First-principles data

GGA-PBEsol predicts that AuRhAg₂ [Cmmm, no. 65] has a B0 of 163 GPa.
PET-OMAD-S+D3(BJ) (machine-learned potential) predicts that Zn₂BeTe₂Se [Cm, no. 8] has a B0 of 61 GPa.
r2SCAN meta-GGA predicts that TiMn2Sb [Fm-3m] (remark: doubtful) has a B0 of 100 GPa.
PET-OMat-S (machine-learned potential) gives W₂VTa₃ [P4/mmm, no. 123] a B0 of 213 GPa.
MACE-MPA-0 (machine-learned potential) predicts that Rb₂KCs₃S₆ [Imm2, no. 44] has a B0 of 15 GPa.
r2SCAN meta-GGA predicts that AcLaTl2Te3Se [Pm] has a B0 of 28 GPa.
rVV10 predicts that Cr3CoTe8 [C2/m] has a B0 of 41 GPa.
PET-OMat-S (machine-learned potential) predicts that Au5Ag4Zn4 [I4/m] has a B0 of 104 GPa.